Computed values

formula	system	method	remark	result
benzaldehyde adsorbed on amorphous SiO2 with 2.1 OSiMe3 and 2.1 OH per nm²	coverage 0.69 per nm², intact	HSE06-D3//r²SCAN+rVV10	not checked against measurements; one small patch, and a learned potential made the glass; the surface is metastable, as it has a lower form; at best metastable, as a reacted form is lower in r2SCAN+rVV10	ΔE_ads (negative means binding) -0.75 eV
a-InGaZnO4 (cooling rate 270 K/ps)	O atom (neighbours Zn at 1.93 Å (which has 4 O), Zn at 1.98 Å (5 O), Ga at 2.07 Å (6 O), In at 2.11 Å (6 O)), defect-free, melt-quenched sample 1, broadened by 1 eV, energy scale aligned to the experimental peak of ZnO	r²SCAN with a full core hole	not checked against measurements; a learned potential made the glass	O K-edge XAS peak cross-section (1st of 3 peaks) 1.25 Mb; maximum cross-section σ_max of O K-edge absorption peak 2 of 3 0.67 Mb; absolute height of the 3rd of 3 oxygen K-edge absorption peaks 0.65 Mb